Simulation summary

Calculations on the phosphorus–arsenic complex (P_{Si}–As_{Si}) in α-quartz silica (charge +1, spin 1/2, about C1 symmetry, nucleus: O with 1 Si at 1.65 Å and 1 As at 1.72 Å, 1.72 Å from the atom with the most spin) with DFT-HSE06 (remark: this charge is never the stable one) yield a ¹⁷O isotropic hyperfine coupling constant of -48.5 MHz, an anisotropic part b of the ¹⁷O hyperfine interaction (A∥ = a_iso + 2b) of -9.12 MHz, a nuclear quadrupole coupling constant of ¹⁷O of -8.28 MHz, an electric field gradient asymmetry parameter of 0.22, a Voronoi spin population of the atom of 0.048 electrons and a N_s↑ − N_s↓ in the atom's PAW sphere of 0.006 electrons.
With ωB97M-V//ωB97X-D3(BJ), we obtain for gaseous MoF4Cl (name: chlorotetrafluoromolybdenum) a Mo 4d character of the excess-electron orbital in the relaxed anion of 65 %, a F 2p character of the excess-electron orbital in the relaxed anion of 18 %, a Cl 3p character of the excess-electron orbital in the relaxed anion of 11 %, a residual weight of the relaxed anion's extra-electron orbital after projecting out the occupied free-atom shells of 6 % and a r_rms (added-electron orbital, anion at its optimized geometry) of 1.4 Å.
Calculations on gaseous Ta(O)H2 (name: dihydridooxotantalum) with ωB97M-V//ωB97X-D3(BJ) yield a Ta 5d character of the orbital vacated on vertical ionization of 72 %, a Ta 6s character of the orbital vacated on vertical ionization of 21 %, a fraction of the orbital vacated by vertical ionization not spanned by the occupied free-atom shells of 6 % and a root-mean-square radius of the orbital emptied on vertical ionisation of 1.4 Å.
With DFT-HSE06, we obtain for Os on Hf's site in monoclinic HfO2 (space group P21/c) (net spin 2 μB at charge 0 and 1 μB at charge -1) (remark: the host also self-traps holes; such energies were too low in their lab check) a photon energy of vertical emission on hole capture at charge -1, if radiative of 2.71 eV and a Franck-Condon photoionization energy for hole release from charge 0 of 4.39 eV.
Calculations on zirconium replacing niobium in trigonal lithium niobate (using elemental reference phases for the atomic chemical potentials) with DFT-HSE06 (remark: a hybrid suits this metal reservoir poorly; not checked against measurements) yield a formation energy with the Fermi level at midgap of -0.69 eV, a most stable charge state with the Fermi level at midgap of -1 e, a defect formation energy ΔH_D,q (q = +3, E_F = E_V) of -3.07 eV and a defect formation energy ΔH_D,q (q = -1, E_F = E_V) of 1.93 eV.
Calculations on Co deposition on an Co(0001) substrate by thermal ALD with sequential exposures to Co₂(CO)₈ and then CH₃OH (doses: 10 Pa for 2 s then 100 Pa for 10 s, with 5 s purges) with a mean-field microkinetic model on rev-vdW-DF2 (worse than guessing on published processes) (remark: this model missed its lab check; may miss an oxide, with no Hubbard U; the model has no sink for the precursor's carbon, so any that stays limits growth; saturation is unsure, as dense layers rebuild the surface; unlimited, CVD-like growth from an endless supply of gas, with solid C favoured) yield a net number of Co atoms deposited per unit area per cycle at 100 °C of 28 atoms/nm², a net number of Co atoms deposited per unit area per cycle at 200 °C of 19000 atoms/nm², a net number of Co atoms deposited per unit area per cycle at 300 °C of 170000 atoms/nm² and a net number of Co atoms deposited per unit area per cycle at 400 °C of 160000 atoms/nm².
With ωB97M-V//PBE0-D3(BJ), we obtain for the gas-phase reaction ZnMe(O2CH) → ZnHMe + CO2 (remark: not checked against measurements) a molar enthalpy of reaction, Δ_rH_m, at 298 K of 72.0 kJ/mol, a reaction Gibbs energy, Δ_rG, at T = 298 K and p = 1 bar of 36 kJ/mol, a reaction Gibbs energy, Δ_rG, at T = 500 K and p = 1 bar of 9 kJ/mol and a reaction Gibbs energy, Δ_rG, at T = 700 K and p = 1 bar of -19 kJ/mol.
Calculations on the reaction BH3 → BH2* + H* (dissociative adsorption) on bare Ru(0001) (1.01 nm² cell) with r2SCAN+rVV10 yield a ZPE(TS) − ZPE(adsorbed state) of -0.09 eV, a ZPE correction to the transition state energy, referenced to the separated reactants of -0.05 eV, a ΔZPE_ads before reaction of 0.04 eV and a ΔE_ZPE of the product state, referenced to the separated reactants of -0.03 eV.
Calculations on Cu self-diffusion along the coincidence interface of Cu(111) with Si-terminated 3C-SiC(111) (13:9 surface unit cells, twist angle 13.9°, in-plane strain in SiC of -1.4% and -1.4%) with RPBE (remark: the same calculation in r2SCAN missed its lab check; an idealized interface) yield an Arrhenius activation energy for diffusion along [-101], including any point-defect formation term of 1.41 eV, an Arrhenius activation energy for diffusion along [1-21], including any point-defect formation term of 1.41 eV and an activation energy difference relative to bulk diffusion, along the easiest direction of -0.28 eV.
Calculations on the reaction NH* + O* → OH* + N* on Si-terminated CoSi2(111) precovered with 5.4 SiCl per nm² (1.12 nm² surface supercell) with harmonic transition-state theory on optB88-vdW//rev-vdW-DF2 (remark: the same calculation in rev-vdW-DF2 missed its lab check on clean surfaces' barriers; a lower minimum lies just before the saddle; only an estimate, as no saddle converged) yield a base-10 logarithm of the per-site forward rate constant in s⁻¹ at 200 °C and unit coverages of 8.4, a base-10 logarithm of the per-site forward rate constant in s⁻¹ at 300 °C and unit coverages of 9.5 and a base-10 logarithm of the per-site forward rate constant in s⁻¹ at 400 °C and unit coverages of 10.3.
With PBEsol ΔSCF on r2SCAN+rVV10 geometries, we obtain for an O atom (in CH3O; bonded to C, and to 3 Mo of the surface) of reacted Si(nPr)(OMe)3 (split into C5H13O2Si (on Mo) and CH3O (on Mo)) on bare Mo(110) surface (coverage 0.65 × 10¹⁴ cm⁻²) (remark: not checked against measurements; other products may be lower) a core-level O 1s binding-energy shift (relative to O bonded to C and Si in gaseous Si(nPr)(OMe)3, after adding the adsorbate-free surface's work function) of -0.83 eV.
With RPBE, we obtain for rhodium vacancy (V_{Rh}) diffusion in face-centered cubic rhodium (path: a nearest-neighbour hop) (remark: the same calculation in PBEsol missed its lab check) a lowest eigenvalue of the saddle-point elastic dipole tensor relative to the orientation-averaged ground state (positive for lattice expansion) of -0.4 eV, a middle eigenvalue of ΔP = P_saddle − ⟨P_ground state⟩, with ⟨ ⟩ the average over orientations (positive for lattice expansion) of 2.0 eV and a largest eigenvalue of ΔP_ij = P_ij(saddle) − ⟨P_ij(ground state)⟩ averaged over orientations (positive for lattice expansion) of 12.4 eV.
Calculations on the reaction Ru(EtCp)(NC4H4) → Ru(NC4H4)* + EtCp* (Ru(EtCp)(NC4H4) = (ethylcyclopentadienyl)(pyrrolyl)ruthenium) on Cu₂O(100) with 5.6 bridging OH per 100 Å² (model for the native oxide on copper) (in-plane cell area 1.43 nm², pressure of the gas 10 Pa) with transition-state theory on rev-vdW-DF2//r2SCAN+rVV10 (remark: this method missed its lab check on sticking probabilities; the product can fall back, so it assumes a further step that takes 1 s; with estimated vibrations) yield a log10 of net reaction events per site per second at 150 °C, disregarding competing reactions of -32.3, a log10 of net reaction events per site per second at 250 °C, disregarding competing reactions of -28.3, a log10 of net reaction events per site per second at 350 °C, disregarding competing reactions of -26.1 and a log10 of net reaction events per site per second at 450 °C, disregarding competing reactions of -24.5.
With transition-state theory on optB88-vdW//r2SCAN+rVV10, we obtain for bis(ethylcyclopentadienyl)ruthenium adsorbed on a full inhibitor layer of pivalic acid (bound by tBuCOOH + NH2* → C5H9O2* + NH3; 3.4 per nm²) on a-Si₃N₄ with 4.3 NH₂/nm² and 4.3 NH/nm² (1.16 nm² surface unit cell) (remark: not checked against measurements; one patch of a glass that a learned potential made; the slab has a lower form; with estimated vibrations) a log10 of the molecular desorption rate constant in s⁻¹ at 150 °C of 9.5, a log10 of the molecular desorption rate constant in s⁻¹ at 250 °C of 11.2 and a log10 of the molecular desorption rate constant in s⁻¹ at 350 °C of 12.3.
Calculations on bulk InAs (F-43m) in which 3.7% of the arsenic sites are occupied by sulfur (impurity density 6.6×10²⁰ cm⁻³) (non-SOC calculation, ordered array of charge-neutral dopants, undoped r2SCAN+rVV10 cell parameters) with LAK on r2SCAN geometries (remark: not checked against measurements; the Fermi level is uncertain; the sampled k-points may miss some valleys) yield a Fermi level relative to the conduction band minimum of 1.252 eV.
With r2SCAN-D4//ωB97X-D3(BJ), we obtain for the gas-phase dissociation WF5(NHtBu) → WF5 + NHtBu (remark: not checked against measurements) a BDE(0 K) of 3.42 eV.
With r2SCAN-D4//ωB97X-D3(BJ), we obtain for the vapor-phase elimination of atomic F from IrOF₂ to give IrOF (remark: not checked against measurements) a BDE(0 K) of 3.58 eV.
With r2SCAN+rVV10, we obtain for the polar o-phase of ZrO₂ (Pca2₁) (film constrained in plane to the (001) net of the polar phase, biaxially strained by +2%, in its own energetically favored orientation) a Bader charge of Zr (average) of 2.69 e and a Bader charge of O (average) of -1.35 e.
Calculations on gaseous SiCl(NH2)2 (name: diamidochlorosilicon) with ωB97M-V//ωB97X-D3(BJ) yield an energy change on structural relaxation of the cation after vertical ionization of -1.66 eV and a change in anion energy upon geometry optimization from the neutral structure of -0.93 eV.
Calculations on the aqueous conversion of [Ru(OH)4(H2O)2] (octahedral, triplet) to [Ru(OH)4(H2O)2] (octahedral, singlet) with LC-ωPBE-D3(BJ)/SMD//B3LYP-D4 with no outer waters (remark: not checked against measurements) yield a ΔG° at 25 °C of 38.4 kJ/mol.
With PBEsol on HSE06 geometries, we obtain for the model's 10 Si atoms bonded to two O and two Si in the Si in a stack of HfO₂/nitrided-SiO₂ gate stack on Si(001) (remark: atoms' shifts narrowly missed their lab check; one small model of the interface; the frozen core made Si's shifts 12% too large in test molecules) an average Si 2p binding-energy shift in the initial-state approximation, referenced to the mean of the interior Si atoms of 0.89 eV, a lowest initial-state contribution to the Si 2p chemical shift from the mean peak position inside the silicon of 0.53 eV and a highest Si 2p core-level binding-energy shift without final-state effects, measured from the mean line inside the silicon of 1.19 eV.
With r2SCAN + Boltzmann transport, we obtain for Cu₂TiAl (space group Fm-3m, cubic) (remark: this method missed its lab check) an electron-phonon resistivity ρ_e-ph at T = 295 K of 15.5 μΩ·cm, an electron-phonon resistivity ρ_e-ph at T = 373 K of 19.9 μΩ·cm and an electron-phonon resistivity ρ_e-ph at T = 673 K of 36.6 μΩ·cm.
With scalar-relativistic r2SCAN, we obtain for a single gas-phase pair of neutral Ar and Ca atoms (Φ = V/V_C, with V_C the bare-nucleus Coulomb repulsion, lowest electronic state found) (remark: not checked against measurements) a screening function at an interatomic distance of 3 Å of 0.000136, a screening function at an interatomic distance of 3.25 Å of 9.89e-05, a screening function at an interatomic distance of 3.5 Å of 6.99e-05, a screening function at an interatomic distance of 3.75 Å of 4.61e-05 and a screening function at an interatomic distance of 4 Å of 2.75e-05.
With DFT-r2SCAN, we obtain for an O atom (bonded to 1 Ga and 3 Zn at 1.83 to 2.15 Å) in InGaZnO₄ quenched into the amorphous state at 270 K ps⁻¹ (non-defective cell, melt-quench realization 8) (remark: such values missed their lab check; a learned potential made the glass) an electric quadrupole coupling constant C_Q of the O-17 nucleus of -3.16 MHz and a quadrupolar asymmetry parameter η_Q of 0.62.